Compound, Case, Theory, Remark, Result
SiMe3Cl adsorbed on amorphous SiO2 with 4.1 F per nm², "coverage 0.69 per nm², intact", r2SCAN+rVV10, "one small patch, and a learned potential made the glass; the surface is metastable, as it has a lower form", surface distortion energy 0.01 eV; adsorbate distortion energy 0.01 eV; ΔE_int of the deformed adsorbate and slab -0.55 eV; nonlocal vdW term of the adsorption energy -0.39 eV
CH4/Si(100)-(2×1) with OH and H on opposite ends of each dimer and every OH on the same side of the row, molecularly adsorbed at 0.85 per nm², r2SCAN+rVV10, -, surface distortion energy 0.01 eV; adsorbate distortion energy 0.00 eV; ΔE_int of the deformed adsorbate and slab -0.15 eV; nonlocal vdW term of the adsorption energy -0.10 eV; ΔZPE_ads 0.03 eV; maximum harmonic frequency of the adsorbate 3143 cm^-1
"hexafluoroacetylacetone (enol) adsorbed on Ru(0001), with a full layer of H in fcc hollows", molecularly adsorbed at 0.99 per nm², r2SCAN+rVV10, -, surface distortion energy 0.00 eV; adsorbate distortion energy 0.03 eV; ΔE_int of the deformed adsorbate and slab -0.69 eV; nonlocal vdW term of the adsorption energy -0.56 eV
NH3 adsorbed on amorphous Al2O3 with 7.2 OH per nm², "coverage 0.90 per nm², intact", r2SCAN+rVV10, "one small patch, and a learned potential made the glass; the surface is metastable, as it has a lower form", surface distortion energy 0.42 eV; adsorbate distortion energy 0.01 eV; ΔE_int of the deformed adsorbate and slab -1.66 eV; nonlocal vdW term of the adsorption energy -0.13 eV; ΔZPE_ads 0.13 eV; maximum harmonic frequency of the adsorbate 3573 cm^-1
"tricarbonyl(1,3-cyclohexadiene)ruthenium adsorbed on hydroxylated monoclinic HfO2(-111), with 2.3 terminal OH and 2.3 bridging OH per nm²", molecularly adsorbed at 0.76 per nm², r2SCAN+rVV10, -, surface distortion energy 0.13 eV; adsorbate distortion energy 0.03 eV; ΔE_int of the deformed adsorbate and slab -1.23 eV; nonlocal vdW term of the adsorption energy -0.56 eV
BuPO3H2 adsorbed on bare TiN(100), molecularly adsorbed at 0.56 per nm², r2SCAN+rVV10, "at best metastable, as a reacted form is lower in r2SCAN+rVV10", surface distortion energy 0.99 eV; adsorbate distortion energy 4.36 eV; ΔE_int of the deformed adsorbate and slab -7.14 eV; nonlocal vdW term of the adsorption energy -0.57 eV